Calculated properties

Crystal & Case & Theory & Remark & Harmonic vibrational frequency of the guest's highest mode with the glass atoms frozen [cm⁻¹] & ω_harm of the guest (2nd highest mode, fixed host) [cm⁻¹] & Harmonic vibrational frequency of the guest's 3rd highest mode with the glass atoms frozen [cm⁻¹] & 4th highest harmonic eigenfrequency of the guest with the glass immobilised [cm⁻¹] & 5th highest harmonic eigenfrequency of the guest with the glass immobilised [cm⁻¹] \\
\hline
SiO₂ in the amorphous state & one Cl2 molecule, at one cell's bottleneck, in a ring of 9 Si and 9 O atoms, centred 2.13 Å from the nearest atom of the undisturbed glass, closest contact Cl to O 2.70 Å, at the transition state & r2SCAN+rVV10 & a learned potential made the glass & 550 & 240 & 190 & 160 & 110 \\